First-principles data

r2SCAN+SOC predicts that a neutral Ru-on-Bi antisite in Zr6RuBi2 (P31m) (27-atom cell) has a DOS within ~0.4 eV of EF of 0.918 states/eV per atom.
DFT-r2SCAN predicts that Se substituting for Cl in Sr3SiCl2 (C2/m) (1 in 10) has a ΔE_sub of -0.09 eV.
DFT (LDA) predicts that a tellurium substitutional on bromine (6-fold site) in bromide of Millon's base (Hg2NBr) (1 in every 8 substituted) (remark: doubtful: the moment doesn't fit the electron count, so bands are partly filled on this k-mesh) has a theoretical occupied-unoccupied gap of 0.000 eV.
PET-MAD-S 1.6 (machine-learned potential) predicts that LaY3Ni4O10 (Pm) has an average volume per atom of 11.8 Å³/atom.